DFT results

r2SCAN predicts that an AlMo<sub>6</sub>Ti<sub>2</sub>(110) slab in C2/m (d<sub>slab</sub> = 8.3 Å) has a mean NN distance of 2.540 Å, a film thickness t from the outermost nuclear positions of 7.487 Å and a separation of the closest pair of atoms of 2.424 Å.

r2SCAN predicts that the (100) surface of Mg5In in Amm2 (4.8 Å film) has a mean NN distance of 3.064 Å, a film thickness t from the outermost nuclear positions of 3.405 Å and a separation of the closest pair of atoms of 3.015 Å.

r2SCAN predicts that a GaCu<sub>2</sub>BaS<sub>4</sub>(100) slab in I-42m (d<sub>slab</sub> = 6.3 Å) has a mean NN distance of 2.346 Å, a film thickness t from the outermost nuclear positions of 5.729 Å and a separation of the closest pair of atoms of 2.211 Å.

r2SCAN predicts that a Cu<sub>5</sub>Ni(11-20) slab in P-3m1 (d<sub>slab</sub> = 7.5 Å) has a mean NN distance of 2.431 Å, a film thickness t from the outermost nuclear positions of 6.172 Å and a separation of the closest pair of atoms of 2.317 Å.

PBEsol gives a (10-10) film of MgSc2B6 (about 14 Å thick ({11-20} on the underlying hexagonal axes), with Zr for the outermost Sc) a mean NN distance of 1.983 Å, an out-of-plane distance between the outermost atoms of 12.59 Å and a distance from a substituted site to the nearest host atom in the film of 2.536 Å.

r2SCAN predicts that an AlAuNiZr(10-10) slab in P-3m1 (d<sub>slab</sub> = 3.7 Å) has a mean NN distance of 2.486 Å, a film thickness t from the outermost nuclear positions of 2.888 Å and a separation of the closest pair of atoms of 2.353 Å.

PBEsol predicts that a Ni<sub>3</sub>CoFe<sub>2</sub>(11-20) slab in P-3m1 (d<sub>slab</sub> = 6.2 Å) has a mean NN distance of 2.379 Å, a film thickness t from the outermost nuclear positions of 4.915 Å and a separation of the closest pair of atoms of 2.298 Å.

HSE06 gives a RbPS<sub>3</sub>(110) slab in Immm (d<sub>slab</sub> = 10.7 Å) a mean NN distance of 2.304 Å, a film thickness t from the outermost nuclear positions of 8.098 Å and a separation of the closest pair of atoms of 1.968 Å.

HSE06 predicts that a SnAg<sub>2</sub>Se<sub>3</sub>(010) slab in Cmc2<sub>1</sub> (d<sub>slab</sub> = 3.7 Å) has a mean NN distance of 2.507 Å, a film thickness t from the outermost nuclear positions of 1.968 Å and a separation of the closest pair of atoms of 2.457 Å.

PBEsol predicts that a thin film exposing the (110) face of ZnIrMg (~9 Å thick, outermost Mg replaced by Cd) has a mean NN distance of 2.564 Å, an out-of-plane distance between the outermost atoms of 7.122 Å and a distance from a substituted site to the nearest host atom in the film of 2.747 Å.

r2SCAN predicts that a La<sub>2</sub>AsSe(001) slab in I4<sub>1</sub>/amd (d<sub>slab</sub> = 12.1 Å) has a mean NN distance of 3.001 Å, a film thickness t from the outermost nuclear positions of 9.360 Å and a separation of the closest pair of atoms of 2.917 Å.

r2SCAN predicts that a W<sub>3</sub>Nb(110) slab in Fm-3m (d<sub>slab</sub> = 6.7 Å) has a mean NN distance of 2.707 Å, a film thickness t from the outermost nuclear positions of 4.626 Å and a separation of the closest pair of atoms of 2.685 Å.

r2SCAN predicts that a NiRu<sub>4</sub>Hf<sub>5</sub>(110) slab in P4/mmm (d<sub>slab</sub> = 9.0 Å) has a mean NN distance of 2.677 Å, a film thickness t from the outermost nuclear positions of 6.941 Å and a separation of the closest pair of atoms of 2.570 Å.

PBEsol gives a Ni<sub>5</sub>Pt<sub>3</sub>(110) slab in P4/mmm (d<sub>slab</sub> = 7.5 Å) a mean NN distance of 2.457 Å, a film thickness t from the outermost nuclear positions of 5.644 Å and a separation of the closest pair of atoms of 2.355 Å.

HSE06 gives a Cu<sub>2</sub>SrSiS<sub>4</sub>(100) slab in I-42m (d<sub>slab</sub> = 9.2 Å) a mean NN distance of 2.282 Å, a film thickness t from the outermost nuclear positions of 9.172 Å and a separation of the closest pair of atoms of 2.131 Å.

PBEsol predicts that a L12 Pt<sub>3</sub>Cr(311) slab (d<sub>slab</sub> = 4.7 Å) has a mean NN distance of 2.475 Å, a film thickness t from the outermost nuclear positions of 3.145 Å and a separation of the closest pair of atoms of 2.359 Å.

r2SCAN gives a Ni<sub>2</sub>MoSi<sub>2</sub>(100) slab in P4/mbm (d<sub>slab</sub> = 10.1 Å) a mean NN distance of 2.369 Å, a film thickness t from the outermost nuclear positions of 8.815 Å and a separation of the closest pair of atoms of 2.258 Å.

r2SCAN gives the (101) surface of RuCo4Al5 in P4/mmm (11.2 Å film) (remark: doubtful) a mean NN distance of 2.438 Å, a film thickness t from the outermost nuclear positions of 10.58 Å and a separation of the closest pair of atoms of 2.366 Å.

HSE06 predicts that a LaBrI<sub>2</sub>(001) slab in P2<sub>1</sub>/m (d<sub>slab</sub> = 15.0 Å) has a mean NN distance of 3.195 Å, a film thickness t from the outermost nuclear positions of 14.11 Å and a separation of the closest pair of atoms of 3.077 Å.

r2SCAN predicts that a Cr<sub>2</sub>Ti<sub>3</sub>N<sub>5</sub>(001) slab in Immm (d<sub>slab</sub> = 7.3 Å) has a mean NN distance of 2.025 Å, a film thickness t from the outermost nuclear positions of 5.896 Å and a separation of the closest pair of atoms of 1.979 Å.

PBEsol gives a thin film exposing the (11-20) face of Zn<sub>2</sub>MgSrGe<sub>2</sub> (slab thickness of about 9 Å, indexed in the ordered cell, Zn atoms nearest the surface replaced with In) a mean NN distance of 2.697 Å, an out-of-plane distance between the outermost atoms of 7.579 Å and a distance from a substituted site to the nearest host atom in the film of 2.705 Å.

HSE06 gives a SnCd<sub>2</sub>SiP<sub>4</sub>(100) slab in I-4 (d<sub>slab</sub> = 11.5 Å) a mean NN distance of 2.360 Å, a film thickness t from the outermost nuclear positions of 11.46 Å and a separation of the closest pair of atoms of 2.233 Å.

r2SCAN gives a Sc<sub>6</sub>Te<sub>3</sub>SeS<sub>2</sub>(010) slab in C2/m (d<sub>slab</sub> = 11.6 Å) a mean NN distance of 2.664 Å, a film thickness t from the outermost nuclear positions of 10.37 Å and a separation of the closest pair of atoms of 2.558 Å.

r2SCAN predicts that a dihafnium sulfide(11-20) slab in P-3m1 (d<sub>slab</sub> = 5.1 Å) has a mean NN distance of 2.529 Å, a film thickness t from the outermost nuclear positions of 3.971 Å and a separation of the closest pair of atoms of 2.494 Å.